First-principles data

Task: estimate the HSE result for free-standing 2H-MoTe$_{2}$ monolayer with Cr at the Te site (remark: r2SCAN+rVV10 and HSE06 give different structures; such sites, shapes and spins missed their lab check).
Answer: distance from the Cr atom to its nearest neighbour, Mo (charge -1) 2.75 Å and Bader charge of the Cr atom (charge -1) 0.51 e

Q: What does HSE give for Ti$_\text{Ga}$ in GaAs (in its lowest form at each charge)?
A: The transition level above valence band (+1/0) is 0.29 eV, the pressure coefficient of the transition level's height above the valence band (+1/0) is 5 meV/GPa and the pressure coefficient of the transition level's depth below the conduction band (+1/0) is 112 meV/GPa.
As measured, GaAs (F-43m) has a defect level above the valence band of 0.6 eV (for Ti, donor, substitutional, DLTS).

Task: estimate the r²SCAN + Boltzmann transport result for sulfur adsorption system on fcc aluminum (111) with one adsorbed atom per cell (111 Å² surface cell) (remark: this method missed its lab check).
Answer: diffuseness 1 - p of electron scattering (share of drift momentum lost, 0 if specular) 0.624, added resistivity times thickness per surface of a thick film 5.91 μΩ cm nm, diffuse-scattering cross-section per defect 16.4 Å² and rise in resistivity times thickness over the clean surface's, scaled to one defect per nm² 1.55 μΩ cm nm

Q: What does ωB97M-V//ωB97X-D3(BJ) give for gaseous SnH2(NH2) (name: amidodihydridotin)?
A: The Sn 5p share of the extra electron's orbital in the relaxed anion is 61 %, the Sn 5s share of the extra electron's orbital in the relaxed anion is 22 %, the H 1s share of the extra electron's orbital in the relaxed anion is 13 % and the root-mean-square radius of the extra electron's orbital in the relaxed anion is 1.9 Å.

Q: What does r²SCAN-D4//ωB97X-D3(BJ) give for the gas-phase dissociative ionization e⁻ + HfCpF3 → HfF3 + Cp⁺ + 2 e⁻ (remark: not checked against measurements)?
A: The thermochemical threshold energy at 0 K is 12.39 eV.

Q: What does transition-state theory on rev-vdW-DF2//r²SCAN+rVV10 give for MoCl5 adsorbed on a full inhibitor layer of 1,3-diisopropylimidazol-2-ylidene (bound by IiPr → IiPr*; 0.9 per nm²) on a-Al$_{2}$O$_{3}$ (7.2 OH/nm²) (1.11 nm² cell) (remark: not checked against measurements; one patch of a glass that a learned potential made; the slab has a lower form; with estimated vibrations)?
A: The Arrhenius activation energy of molecular desorption (400 °C) is 1.78 eV, the log10 of the rate constant of molecular desorption in s⁻¹ (250 °C) is 2.3, the log10 of the rate constant of molecular desorption in s⁻¹ (400 °C) is 6.1 and the log10 of the rate constant of molecular desorption in s⁻¹ (550 °C) is 8.5.

Q: What does r²SCAN give for Zn-Hf co-doped wurtzite AlN with 8.33% Zn and 8.33% Hf on the cation sites (stress-free, one quasi-random Al40Zn4Hf4N48 cell, lowest unconstrained path found for polarization reversal in 48 formula units) (remark: not checked against measurements)?
A: The switching barrier is 80.4 meV per formula unit.

Q: What does ωB97M-V//ωB97X-D3(BJ) give for the gas-phase electron-impact dissociative ionization e + SiFBrI$_{2}$ → SiBrI$_{2}$⁺ + F + 2e (remark: not checked against measurements)?
A: The thermochemical threshold energy at 0 K is 13.57 eV.

Task: estimate the scalar-relativistic r²SCAN result for the Cr + W system (two neutral atoms in free space) (lowest electronic state found, head-on collision, by centre-of-mass energy) (remark: not checked against measurements; lacks spin-orbit coupling, which matters here).
Answer: distance of closest approach (at 1 eV) 1.595 Å, distance of closest approach (at 3 eV) 1.524 Å, distance of closest approach (at 10 eV) 1.398 Å, distance of closest approach (at 30 eV) 1.241 Å and distance of closest approach (at 100 eV) 1.034 Å

Task: estimate the transition-state theory on HSE06-D3(BJ)//r²SCAN+rVV10 (no better than guessing on published processes) result for the initial uptake of tricarbonyl(trimethylenemethane)ruthenium after the inhibitor aniline (100 Pa; a full layer wherever it stays) on model Cu native oxide (Cu$_{2}$O(100), [μ-OH] = 5.6 nm⁻²) vs. a-SiO$_{2}$ ([OH] = 4.1 nm⁻²) (precursor at 10 Pa) (remark: r2SCAN+rVV10 missed its lab check on sticking probabilities; first steps on ideal surfaces, not a film's selectivity; one patch of a glass that a learned potential made; the reference surface relaxed to a lower form; the slab has a lower form; this approach missed its lab check on selectivity; uptake on oxidised Cu may be too low).
Answer: log10 of the uptake rate on oxidised Cu over that on SiO2 (150 °C) -45.6

Q: What does r²SCAN-D4//rev-vdW-DF2 give for SbBr$_{3}$ (solid) (molecular crystal, space group Pnma) (remark: the same calculation in rev-vdW-DF2 missed its lab check on differences between like compounds; melting and decomposition are ignored; the crystal's bond lengths may be wrong, to judge by measurements)?
A: The log10 of the vapor pressure in Pa (25 °C) is 3.1, the log10 of the vapor pressure in Pa (75 °C) is 4.7, the log10 of the vapor pressure in Pa (125 °C) is 5.8 and the sublimation temperature at a vapor pressure of 1 Torr is 275 K.

Task: estimate the transition-state theory on optB88-vdW//r²SCAN+rVV10 result for Mo(C6H6)2 adsorbed on a full inhibitor layer of acetic acid (bound by AcOH + OH* → C2H3O2* + H2O; 3.4 per nm²) on a-SiO$_{2}$ (4.1 OH/nm²) (1.45 nm² cell, gas at 10 Pa) (remark: not checked against measurements; a structure isn't fully relaxed; one patch of a glass that a learned potential made; the slab has a lower form; with estimated vibrations).
Answer: log10 of the equilibrium fractional coverage by the intact molecule, ignoring reactions (250 °C) -4.7

Task: estimate the optB88-vdW//rev-vdW-DF2 result for the reaction Si$_{3}$H$_{8}$* + I* → SiH$_{3}$SiH$_{2}$SiH$_{2}$* + HI* on Si-terminated TaSi$_{2}$(10$\bar{1}$2) (remark: the same calculation in rev-vdW-DF2 missed its lab check; the surface itself rearranges; only an estimate, as no saddle converged).
Answer: activation barrier from the separately adsorbed reactants 1.25 eV

Task: estimate the r²SCAN with semicore states result for an In atom (bonded to 5 O at 2.03 to 2.25 Å) in amorphous In-Ga-O with In:Ga = 3:1 (defect-free, quenched sample 3) (remark: such values missed their lab check, which had only other elements; a learned potential made the glass).
Answer: quadrupole coupling C_Q of ¹¹⁵In 402 MHz

Task: estimate the HSE06 on r²SCAN+rVV10 geometries result for antipolar Pbca ZrO$_{2}$ co-doped with 3.12% Al on the cation sublattice and 1.56% F on the anion sublattice (stress-free, one quasi-random Zr31AlO63F cell) (remark: not checked against measurements).
Answer: energy relative to the polar Pca21 phase 6.1 meV per formula unit

Q: What does r²SCAN give for an Pd atom inserted into amorphous TiN (relaxed from the largest voids, mean over sites) (remark: a learned potential made the glass)?
A: The Bader charge of Pd (at rest) is -0.54 e, the Bader volume of Pd (at rest) is 18.8 Å³, the magnetic moment of Pd (at rest) is 0.0 μB and the distance from Pd to its nearest atom (at rest) is 2.21 Å.